Computed values

Within r2SCAN+D3(BJ), CdI2-type SnSe2 is found to have an electron band mass of 0.33 m0. Experimentally, SnSe2 (P-3m1) has an electron mass of 2.9 m_e (trigonal, density-of-states).
Within rSCAN, an ultrathin sheet of Bi1 Br3 (P-31m) (1L nanosheet) is found to have an electron band mass of 0.52 m0.
Within GGA-PBE, ordered GeTe0.25Se0.75 (R3m) is found to have an electron band mass of 0.31 m0.
Within RPBE, ordered Ga0.2Al0.8As (Imm2) is found to have an electron band mass of 0.10 m0.
ordered Ba0.25Ca0.75FCl (I4mm) was studied in r2SCAN meta-GGA, where its electron band mass equals 0.64 m0.
Within WC, ordered Mg0.25Zn0.625Cd0.125O (Pm) is found to have an electron band mass of 0.18 m0.
Within GLLB-SC, an ultrathin sheet of alpha-MoO3 (Pnma) (1L nanosheet) is found to have an electron band mass of 0.67 m0.
Within PBE+U, Al1 O4 Sc1 Zn1 (R3m) is found to have an electron band mass of 0.41 m0.
Within vdW-DF, Cd6 S2 Se1 Te3 (Cm) is found to have an electron band mass of 0.06 m0.
Ge1 Hf1 O6 Sn1 Zn1 (R3) was studied in DFT-LDA, where its electron band mass equals 0.64 m0.
Within GGA-PBE, Al4 As2 Ga2 P1 Sb3 (Pm) is found to have an electron band mass of 0.07 m0.
Within DFT-LDA, Ca1 Ge1 O5 Sn1 (C2/c) is found to have an electron band mass of 0.35 m0.
Within r2SCAN+rVV10, Bi1 Sb3 Sn2 Te8 (Pm) is found to have an electron band mass of 0.13 m0.
γ-GaSe (R3m) was studied in r2SCAN+D3(BJ), where its electron band mass equals 0.14 m0. When GaSe (phase not stated) is measured, the electron mass is 0.5 m_e (in the basal plane).
Within DFT-LDA, As1 S3 Sb1 (Pmn2_1) is found to have an electron band mass of 0.38 m0.
Within AM05, LaScTa2O8 (C222) (remark: doubtful) is found to have an electron band mass of 0.46 m0.
Within GGA-PBE, MgZnSiGeO6 (R3) is found to have an electron band mass of 0.31 m0.
Hf1 O8 Si2 Th1 (I-4m2) was studied in DFT-LDA, where its electron band mass equals 1.65 m0.
Within r2SCAN meta-GGA, B5 N8 Sc3 (Cm) is found to have an electron band mass of 1.29 m0.
Within r2SCAN+rVV10, Cd1 I2 (R3m) (remark: doubtful: the result may have an error that comes from the set-up or the analysis) is found to have an electron band mass of 0.58 m0.
Within GGA-PBE, CsLiAu2S2 (C2/m) is found to have an electron band mass of 0.39 m0.
Ge2 Se1 Sn1 Te2 (P3m1) was studied in GGA-PBE, where its electron band mass equals 0.29 m0.
ordered GaSe0.5S0.5 (C2/m) was studied in r2SCAN+D3(BJ), where its electron band mass equals 0.18 m0.
Within PBE+D3(BJ), Cd1 Ge1 I4 (Pm) is found to have an electron band mass of 0.63 m0.